Calculations on tetragonal LuB4 (P4/mbm, no. 127) (r²SCAN geometry) with r2SCAN + Boltzmann transport with a constant mean free path (remark: not checked against measurements) yield an orbital magnetoresistance with the field perpendicular to the current (three-axis average, field × mean free path = 100 T nm) of 3.4 %, an orbital magnetoresistance with the field perpendicular to the current (three-axis average, field × mean free path = 1000 T nm) of 97 %, an orbital LMR at B × MFP = 100 T nm (mean of three axes) of 1.6 % and an orbital LMR at B × MFP = 1000 T nm (mean of three axes) of 26 %.
With DD-r2SCAN + one-dimensional multiphonon theory with HSE06 coupling, we obtain for the Co interstitial in GaN (total magnetic moment 3 μB for q = +2 and 2 μB for q = +1) (remark: other routes probably dominate; depends on where the coupling is taken; such values missed their lab check badly, and real capture can be far faster) a direct MPE hole capture cross section at 300 K (initial charge +1) of 1e-22 cm².
Calculations on the reaction RhCp(CO)2* → Rh(cyclo[CCHCHCHCH])(CO)2* + H* on Rh(111) precovered with 5.1 O per nm² (simulation cell of 1.57 nm² in the surface plane) with r2SCAN+rVV10//rev-vdW-DF2 (remark: the same calculation in rev-vdW-DF2 missed its lab check on clean surfaces' barriers; the slab's lower magnetic state isn't used) yield an E_a from the adsorbed reactant of 1.18 eV, an apparent activation energy relative to the gas-phase reactant of -2.03 eV and a change in transition-state energy from the clean surface, with both energies relative to the gas of 1.17 eV.
Calculations on a Ga atom occupying a Si lattice site adjacent to an As atom occupying a Si lattice site in alpha-quartz SiO2 (P3221, no. 154) (charge 0, atom: O with 1 As at 1.65 Å and 1 Ga at 1.89 Å, 1.6 Å from the defect) with r2SCAN ΔSCF (remark: such values missed their lab check) yield a ΔBE(O 1s) vs. defect-free bulk of 0.09 eV, an initial-state O 1s binding-energy shift with respect to the pristine crystal of 0.92 eV and a screening contribution to the O 1s binding-energy shift with respect to the pristine crystal of -0.83 eV.
With r2SCAN-D4/SMD//B3LYP-D4, we obtain for the breaking of the Sc-N bond in a cluster model of ScN, Sc(OH)2(H2O)-NHSc(OH)2(H2O), on reaction with HF in the aqueous phase (3 extra explicit H2O, [etchant] = 1 M, incoming ligand coordinates to the metal first) (remark: this method missed its lab check; the metal has fewer neighbors than in many solids, so may react far more easily than its film; the metal may hold too few waters; ωB97M-V's barriers on metals are below measured ones; forms with a further bridge, which can be much lower, were left out) an overall free-energy barrier ΔG‡ (25 °C, largest climb from the reactants or any earlier minimum) of 56.5 kJ/mol and a lg(k/s⁻¹) per bond from Eyring theory at 25 °C and c(etchant) = 1 mol/L of 2.9.
With r2SCAN ΔSCF, we obtain for a Zn atom (with a share of the trapped electrons; neighbours O at 1.99, 2.02 and 2.03 Å; nearest metal In at 2.55 Å; 5.51 Å from the defect) at interstitial H (charge -1; as a hydroxyl; nearest metals Zn at 2.5 Å, Ga at 2.6 Å, Ga at 2.6 Å, Zn at 2.7 Å and In at 3.0 Å) in am-InGaZnO4 (remark: not checked against measurements; a learned potential made the glass; it may ionize in a larger cell; metals trap two of the electrons, and in HSE06 such forms are almost never as stable as charge +1; includes a lasting rearrangement of the glass; without the cell's charged background, about 0.2 eV higher per unit of positive charge) a Zn 2p binding energy relative to the average for zinc in the defect-free film of -0.05 eV.
With a mean-field microkinetic model on RPBE//rev-vdW-DF2 (worse than guessing on published processes), we obtain for thermal ALD of RuAl on Al-terminated RuAl(100) from Ru(dmbd)(CO)3, then Al(CH3)3 (doses: 10 Pa for 2 s then 100 Pa for 10 s, with 5 s purges, dmbd: 2,3-dimethylbutadiene) (remark: this model missed its lab check; growth from the precursor alone may be false; the model has no sink for the precursor's carbon, so any that stays limits growth; no growth of RuAl; that may be false, as this functional puts deposition too far uphill) a net Al deposition per ALD cycle at 100 °C of 0.00 atoms/nm² and a net Ru deposition per ALD cycle at 100 °C of 0.00 atoms/nm².
With LC-ωPBE-D3(BJ)/SMD//B3LYP-D4 with no outer waters, we obtain for the formation of [WOF4(H2O)] and H2O from [WOF3(OH)(H2O)] and HF in aqueous solution (remark: not checked against measurements, and ωB97M-V/SMD's mean absolute error on binding constants is 8.1 log units) a logarithmic equilibrium constant log K at 25 °C of 2.4.